{"formula": "Si-terminated bare CoSi2(111) surface (outermost trilayer Si-Co-Si)", "case": "Mo atom (bonded to 6 F) of intact adsorbed MoF6, 0.91 nm⁻² coverage", "xc": "r2SCAN on r2SCAN+rVV10 geometries", "remark": "partly dissociated, with a bond stretched by over 18%; at best metastable, as a reacted form is lower", "Bader charge of Mo (ground state) [e]": 2.39, "Bader charge of Mo (with the core hole, counting its charge) [e]": 2.19, "local spin moment of Mo (ground state) [μB]": 1.77, "local spin moment of Mo (with the core hole) [μB]": 2.32, "adsorbate's gain of Bader electrons with the core hole (which overstates the charge transfer)": 0.99}